tricesium hexafluoroscandate (Cs3ScF6) in P4/mnc, No. 128
functional: r²SCAN
in-plane (ab) hole effective mass: 7.2 m_e
hole effective mass along c: 48 m_e

FrEuW2O8 in C2/c
functional: r2SCAN+U
effective hole mass along a direction tilted 3° from the normal to the a–b plane: 1.6 m_e
hole effective mass at 3° from the a axis: 2.9 m_e
hole effective mass along the b axis: 3.5 m_e

AgC2N2H4S in P-1
functional: r2SCAN+rVV10
hole effective mass at 22 degrees from the direction perpendicular to the bc plane: 0.80 m_e
m_h* (19° from b): 1.4 m_e
effective hole mass 15° away from the [1−11] direction: 6.2 m_e

Cs2CaMgAs2 in P-4m2, No. 115
functional: r2SCAN+rVV10
in-plane (ab) hole effective mass: 2.0 m_e
hole effective mass along c: 6.5 m_e

HgIn2SnI4 in C2/m, No. 12
functional: r2SCAN+rVV10
hole effective mass along the b axis: 0.25 m_e
hole effective mass along c: 0.37 m_e
effective hole mass m_h along the reciprocal axis a*: 1.4 m_e

Ti2OsPdSb2 in I-42d, No. 122
functional: r²SCAN
in-plane (ab) hole effective mass: 0.98 m_e
hole effective mass along c: 0.97 m_e

RaGaAtO6 in P312, No. 149
functional: r²SCAN
in-plane (ab) hole effective mass: 3.6 m_e
hole effective mass along c: 2.6 m_e

Rb2CuAuS2 in C2/m
functional: r2SCAN+rVV10
hole effective mass along c: 0.17 m_e
hole effective mass along the b axis: 12 m_e
effective hole mass parallel to a: 32 m_e

CaAl2SiN4 in Pmn2_1, No. 31
functional: r²SCAN
effective hole mass parallel to a: 2.9 m_e
hole effective mass along c: 8.3 m_e
hole effective mass along the b axis: 8.7 m_e

Sr2InRuO6 in P2_1/c, No. 14
functional: r²SCAN
effective hole mass along a direction tilted 2° from the normal to the a–b plane: 2.1 m_e
hole effective mass along the b axis: 3.4 m_e
hole effective mass at 2° from the a axis: 3.8 m_e

FeH2Cl2 in Cccm, No. 66
functional: r2SCAN+U+rVV10
effective hole mass parallel to a: 2.8 m_e
hole effective mass along c: 5.3 m_e
hole effective mass along the b axis: 25 m_e

CsICl4 in C2/c
functional: r2SCAN+rVV10
effective hole mass along a direction tilted 2° from the normal to the a–b plane: 2.1 m_e
hole effective mass along the b axis: 8.0 m_e
hole effective mass at 2° from the a axis: 9.1 m_e

Ba5In4Te4S7 in Imm2, No. 44
functional: r2SCAN+rVV10
hole effective mass along c: 0.39 m_e
effective hole mass parallel to a: 1.9 m_e

magnesium monosulfide (MgS) in R3m, No. 160
functional: r²SCAN
in-plane (ab) hole effective mass: 3.4 m_e
hole effective mass along c: 0.71 m_e

ZnIn2Te3S in P1, No. 1
functional: r2SCAN+rVV10
effective hole mass 20° away from the [1−10] direction: 0.27 m_e
hole mass 19° off the c-axis: 0.66 m_e
effective hole mass 26° away from the [11−1] direction: 2.4 m_e

Ca3Co2Si4O14 in C2/c, No. 15
functional: r2SCAN+U
hole mass 6° off the c-axis: 2.6 m_e
hole effective mass along the b axis: 26 m_e
hole effective mass at 6 degrees from the direction perpendicular to the bc plane: 34 m_e